Calculated properties

r²SCAN+rVV10 gives triclinic C₁₈H₁₆CdN₁₄O₂ (space group P-1) an energy separation between the two highest valence bands of 0.20 eV.

DFT-r2SCAN gives tetragonal NiCo (space group P4/nmm) a magnitude of the Ni quadrupole coupling constant of 2.83 MHz and a highest nuclear quadrupole resonance frequency of nickel of 1.41 MHz.

DFT-r2SCAN predicts that hexagonal PdCa₂Si₃ (space group P6/mmm) has a bare Drude plasma energy of 3.33 eV, a smallest eigenvalue of the unscreened plasma frequency tensor of 3.00 eV, an energy of the lowest-lying plasmon of 1.30 eV, a transparency window width above the plasmon energy of 0.00 eV, an absorptance averaged over the solar spectrum in the opaque limit of 55 % and a luminous transmittance of a 10 nm thick film of 33 %.

r²SCAN+rVV10 gives La4InSbN (space group Cmcm) an enthalpy of formation of -1.1 eV atom⁻¹.

r²SCAN+rVV10 gives monoclinic C₃H₅LiO₄ (space group P2₁/c) a me* (7° from [100]) of 4.5 m_0, an electron effective mass at 7° from the normal to the ab plane of 9.4 m_0 and an electron effective mass along the b axis of 19 m_0.

DFT-r2SCAN gives monoclinic AlLaGeO₅ (space group C2/c) a formation energy relative to the convex hull of 28 meV atom⁻¹, a cohesive energy of the solid of 6.14 eV atom⁻¹ and a ρ_calc of 5.52 g/cm³.

DFT-r2SCAN predicts that orthorhombic GaCuLa₂S₅ (space group Cmc2₁) has a VBM-referenced center of mass of the occupied Ga 4s partial DOS of -7.92 eV, a n(Ga 4p) per atom summed over filled states of 1.7, a n(S 3p) per atom summed over filled states of 4.7 and a VBM-referenced center of mass of the occupied S 3p partial DOS of -2.81 eV.

DFT-r2SCAN predicts that Ba2Pd4In3Sn (space group P-4m2) has an average QTAIM atomic volume of Ba of 26.7 Å^3, an average QTAIM atomic volume of Pd of 25.0 Å^3, an average QTAIM atomic volume of In of 22.6 Å^3 and an average QTAIM atomic volume of Sn of 25.4 Å^3.

DFT-r2SCAN gives hexagonal AlMgSc (space group P6₃/mmc) a width of the energy range where the principal components of Re ε differ in sign of 0.00 eV and an average interband dielectric loss factor ε″ over the 800–2500 nm band of 33.

DFT-r2SCAN gives tetragonal TaTi₄C₅ (space group I4/m) an average QTAIM atomic volume of Ti of 7.8 Å^3, an average QTAIM atomic volume of Ta of 10.4 Å^3 and an average QTAIM atomic volume of C of 12.3 Å^3.

DFT-r2SCAN predicts that cubic RuNpBa₂O₆ (space group Fm-3m) has a density of states effective mass for electrons of 7.5 m_0, an electron effective density of states (Nc) at 300 K of 5.2e+20 cm^-3, a gap to the next-higher conduction band in the same spin channel of 0.00 eV, an exchange splitting between the conduction band minima of the two spin channels of 0.64 eV, a hole effective mass mh* of 0.47 m_0 and a hole density-of-states effective mass of 2.6 m_0.

r²SCAN shifted to the HSE06 gap gives rhombohedral MnCu₃Li₃O₈ (space group R-3m) a n∞ of 2.49, an ion-clamped dielectric constant of 6.19, a 589 nm refractive index of 2.76, a long-wavelength birefringence of 0.337, a birefringence Δn at 589 nm of 0.440 and a photon energy hν at the 1 per micron onset of direct absorption of 2.80 eV.